Formula & Space group & System & Theory & Remark & Result \\
\hline
the reaction Si2H6* → 2 SiH3* on Ru/Si-terminated CsCl-type RuSi(110) precovered with 2.1 tmm per nm² & - & 0.97 nm² cell, tmm: trimethylenemethane & optB88-vdW//rev-vdW-DF2 & the same calculation in rev-vdW-DF2 missed its lab check on clean surfaces' barriers; an adsorbate has partly split; it may split as it lands & activation energy from the adsorbed reactant 0.79 eV \\
Si & Fd$\bar{3}$m, #227 & interstitial Ta at the perfect 60° dislocation, Burgers vector 1/2⟨110⟩, line along ⟨110⟩, glide plane (111), core structure: glide set, with a 5/7 ring and its core atoms paired along the line, one defect per 15.4 Å of line & HSE06 on r²SCAN geometries & the same calculation in r2SCAN missed its lab check & E$_b$ to the dislocation (E$_b$ > 0 attractive), E$_F$ − E$_{VBM}$ = 0.23 eV 0.77 eV; E$_b$ to the dislocation (E$_b$ > 0 attractive), E$_F$ − E$_{VBM}$ = 0.73 eV 0.74 eV \\
amorphous In-Zn oxide (In:Zn = 2:1) & - & O atom (bonded to 3 In and 1 Zn; 2.70 Å from the defect) at interstitial H (charge -1; as H on metal; nearest metals Zn at 1.7 Å, In at 1.9 Å, In at 2.7 Å, In at 3.1 Å and In at 3.2 Å) & LAK on r²SCAN geometries & such values missed their lab check; a learned potential made the glass; usually not the lowest form at this charge & ¹⁷O quadrupole coupling constant (C_Q) 3.42 MHz \\
the reaction 5 MoCl5(g) + 3 SiCl4(g) + 37/2 H2(g) → Mo5Si3(s) + 37 HCl(g) & - & - & CCSD(T) with measured sublimation enthalpies and rev-vdW-DF2's formation energy of the solid & - & reaction enthalpy at 298 K 0.46 eV \\
reaction Mo(CH2CHCH2)Cp(CO)2* → Mo(cyclo[CCHCHCHCH])(CH2CHCH2)(CO)2* + H* on Mo(321) precovered with 6.6 CO per nm² & - & slab area 1.67 × 10⁻¹⁴ cm² per cell & rev-vdW-DF2 & this method missed its lab check on clean surfaces' barriers; an adsorbate's ring lies on the surface, and has nearly left its metal; the barrier may be far too high, as the path may not begin at the reactant's lowest pose; the barrier may be too low, as DFT didn't follow the whole path & activation energy from the adsorbed reactant 1.58 eV \\
H$_3$PO$_4$-assisted hydrolysis of the Si–O bond in the SiO$_2$ cluster model SiF$_3$-OSi(OSiH$_3$)$_3$ in aqueous solution & - & with 3 extra explicit water molecules and 1 M etchant, via an associative route other than the lowest route identified & LC-ωPBE-D3(BJ)/SMD//B3LYP-D4 & this method missed its lab check; rough, as a constrained structure stands in for a saddle & maximum Gibbs energy rise from the reactants or any minimum to a later transition state at 25 °C 45.8 kJ mol⁻¹ \\
zinc-blende GaP & - & V$_{\mathrm{P}}$ center, spin state with total moment 0 μB for defect charge -1 and 1 μB for defect charge -2 & DD-r²SCAN & one charge is never the lowest (negative U) & ΔQ (-1/-2) 3.51 amu^½ Å; ΔR$_{max}$ between charge states -1 and -2 0.20 Å \\
amorphous indium gallium zinc oxide with an atomic ratio of In:Ga:Zn = 5:1:6 & - & O vacancy holding one H (charge +1) & r2SCAN & not checked against measurements; a learned potential made the glass; with the core hole its sign may differ; some sites include a lasting rearrangement of the glass & 1σ of ΔE$_B$(O 1s, initial state) over 21 sites, each averaged over O within 4 Å of the defect, referenced to those atoms without the defect 0.07 eV \\
amorphous In-Ga oxide (In:Ga = 1:5) & - & mean spectrum of 8 random O atoms, defect-free, quenched sample 3, 1 eV broadening, energy scale calibrated to ZnO's measured peak & LAK with a full core hole on r²SCAN geometries & not checked against measurements; a learned potential made the glass & oxygen K-edge photoabsorption cross section at peak 1 of 2 1.07 Mb; oxygen K-edge photoabsorption cross section at peak 2 of 2 0.79 Mb \\
gas-phase ion-pair formation e⁻ + Cu(OH)(iPr-amd) → Cu(OH)⁻ + iPr-amd⁺ (rearranged) + e⁻ & - & iPr-amd: N,N'-diisopropylacetamidinato & B2GP-PLYP-D3(BJ)//ωB97X-D3(BJ) & not checked against measurements & thermodynamic threshold energy at 0 K 6.80 eV \\
Si_3≡Si• plus SH near the Si(001) interface with HfSiO$_4$ & - & 0.6 Å deep in Si, interface 2, bottom Si(001)/HfSiO$_4$ interface & HSE06 & one site in one model; the site was built around H, so may be tight; a lower structure may be missing; its depth differs with its charge; not checked against measurements & passivation reaction energy (negative if exothermic) exchanging atoms with orthorhombic S8 and H2 molecules (Fermi level at mid-gap of Si) -1.56 eV; ΔE$_{pass}$ (from H$_2$S, 1/2 H$_2$ released, E$_F$ at Si midgap, negative if exothermic) -1.13 eV \\
amorphous SiO2 with 4.1 OH per nm² & - & reaction (O)2Al(OiPr)* + H2O → (O)2Al(OH)* + iPrOH (co-reactant's ligand exchange; following O-H* + AlMe2(OiPr) → O-AlMe(OiPr)* + CH4 and then O-H* + O-AlMe(OiPr)* → (O)2Al(OiPr)* + CH4; the grafted Al is bonded to two O, one OH and one Si of the surface), 1.45 nm² cell & r²SCAN+rVV10 & one patch of a glass that a learned potential made & E$_{HOMO}$ − E$_{vac}$ of the slab before the reaction step -7.18 eV; lowest unoccupied orbital energy of the unreacted slab on the vacuum scale -1.46 eV; surface-normal dipole of the simulation cell at the TS minus that of the surface before reaction (positive outwards) -0.07 e Å \\
HfO$_2$-on-silicon system with (001) substrate orientation & - & Si atom (bonded to 3 Si at 2.31 to 2.36 Å and 1 Sb at 2.62 Å; bonded to the added Sb; 2.0 Å into the Si from the interface) at a Si dangling bond (backed by two Si and one O) with Sb in place of the Si (charge 0; 0.1 Å into the Si from the interface) in a stack & HSE06 ΔSCF & atoms' shifts narrowly missed their lab check; one small model of the interface; the frozen core made Si's shifts 12% too large in test molecules & ΔE$_B$(Si 2p) referenced to the mean E$_B$ inside the Si without the defect 0.00 eV \\
protonolysis reaction Ni(OH)Cl(g) + H$_2$O(g) → Ni(OH)$_2$(g) + HCl(g) & - & - & ωB97M-V//ωB97X-D3(BJ) & this method missed its lab check on transition metals' reaction enthalpies & enthalpy of reaction at 298 K 73.6 kJ mol⁻¹; Gibbs free energy of the products relative to the reactants at 100 °C and 1 bar 78.2 kJ mol⁻¹; Gibbs free energy of the products relative to the reactants at 200 °C and 1 bar 79.2 kJ mol⁻¹; Gibbs free energy of the products relative to the reactants at 300 °C and 1 bar 80.1 kJ mol⁻¹; Gibbs free energy of the products relative to the reactants at 400 °C and 1 bar 80.8 kJ mol⁻¹ \\
formation of Al(N(CH$_3$)$_2$)Cl* and N(CH$_3$)$_2$* from Al(N(CH$_3$)$_2$)2Cl* on the Ni$_2$Al$_3$(10$\bar{1}$1) slab terminated by Al atoms & - & - & r²SCAN+rVV10//rev-vdW-DF2 & this method puts whole depositions too far uphill & energy change of the surface reaction, each species adsorbed on its own 0.20 eV \\
HF-assisted H$_2$O$_2$ oxidation of the Si–H bond in Si(SiH$_3$)F$_2$-H in water (Si cluster model) & - & 3 additional explicit water molecules, 1 M preassociated etchant, stepwise oxidation & ωB97M-V/C-PCM//B3LYP-D4 & this method missed its lab check; the change with temperature is unreliable & log10 of the per-bond transition state theory rate in s⁻¹ at 80 °C with 1 M preformed etchant complex -2.2 \\
H interstitial near the interface of fully strained Al$_{0.25}$Ga$_{0.75}$As on GaAs(001) & - & 5.6 Å into the Al0.25Ga0.75As from interface 1, bonded to 1 As + 1 Ga at charge +1, bonded to 1 Al at charge -1 & HSE06 & one site in one model; its depth differs with its charge; this method missed its lab check & ε(+1/-1) − E$_{VBM}$, GaAs 0.65 eV; depth of the (+1/-1) level below the GaAs conduction band minimum 0.59 eV; ε(+1/-1) − E$_{VBM}$, Al$_{0.25}$Ga$_{0.75}$As 0.79 eV; depth of the (+1/-1) level below the Al$_{0.25}$Ga$_{0.75}$As conduction band minimum 0.78 eV \\
cleavage of the Ge–Ge bond in the Ge cluster model GeH(GeH$_3$)$_2$-GeH$_3$ by aqueous NH$_2$O⁻ & - & 3 additional explicit water molecules, 1 M etchant, direct pathway without adduct formation & ωB97M-V/C-PCM//B3LYP-D4 & this method missed its lab check; no saddle was found, so a constrained structure stands in for it; in ωB97M-V/SMD it lies below a neighboring minimum, so is no barrier from that side & free energy ΔG at 25 °C of the first activated complex, in which Ge-O forms as Ge-Ge breaks, taking the separated reactants as zero 71.7 kJ mol⁻¹ \\
HfSiO4 & I41/amd & Y on Hf's site next to Y on Hf's site, charge 0, spin 1, about C2h symmetry, nucleus: O with 1 Si at 1.59 Å, 1 Hf at 2.10 Å and 1 Y at 2.36 Å, 2.49 Å from the atom with the most spin, mean of 2 alike & HSE06 & - & ¹⁷O principal hyperfine coupling constant (smallest in magnitude) 1.65 MHz; principal component of A(¹⁷O) with the second-largest magnitude 2.06 MHz; ¹⁷O A-tensor eigenvalue of largest magnitude -4.18 MHz; core contribution to the ¹⁷O Fermi contact term 1.68 MHz \\
wurtzite ZnO, clean (10$\bar{1}$0) surface & - & ordered monolayer of the carboxylic acid C12H22O2 (R-COOH → RCOO* + H*, R = undec-10-enyl, H* on a surface anion), coverage 2.98 molecules nm⁻², 1 per surface cell & optB88-vdW on rev-vdW-DF2 geometries & this kind of calculation missed its lab check; such changes were mostly too negative & ΔΦ (vacuum level shift, no band bending) -0.54 eV \\
gaseous Br2 & - & name: bromine & binary-encounter-Bethe (BEB) theory on G0W0 levels//ωB97X-D3(BJ) & not checked against measurements & ⟨σ$_{ion}$ v⟩ for Maxwellian electrons at kT_e = 2 eV 2.5e-16 m³/s; ⟨σ$_{ion}$ v⟩ for Maxwellian electrons at kT_e = 3 eV 2.2e-15 m³/s; ⟨σ$_{ion}$ v⟩ for Maxwellian electrons at kT_e = 5 eV 1.4e-14 m³/s; ⟨σ$_{ion}$ v⟩ for Maxwellian electrons at kT_e = 10 eV 6.7e-14 m³/s \\
gas-phase reaction La(OMe)3 → La(OMe)2 + OMe & - & - & a collision-limit estimate on CCSD(T)//PBE0-D3(BJ) & not checked against measurements & log10 of an upper bound on the high-pressure rate constant in s⁻¹ at 200 °C -31.0; log10 of an upper bound on the high-pressure rate constant in s⁻¹ at 300 °C -22.4; log10 of an upper bound on the high-pressure rate constant in s⁻¹ at 400 °C -16.3 \\
gas-phase dissociative electron attachment e⁻ + Cr(CO)5(NCMe) → Cr(CO)5⁻ + MeCN & - & NCMe: acetonitrile & ωB97M-V//ωB97X-D3(BJ) & not checked against measurements & thermodynamic threshold energy at 0 K -0.68 eV \\
baddeleyite-type HfO$_2$ & - & Ba$_{\mathrm{Hf}}$ center & HSE06 & - & nearest-neighbour Ba–O distance, charge state +2 2.34 Å; magnitude of the Ba displacement from its lattice site for defect charge +2 0.72 Å; nearest-neighbour Ba–O distance, charge state 0 2.34 Å; magnitude of the Ba displacement from its lattice site for defect charge 0 0.54 Å \\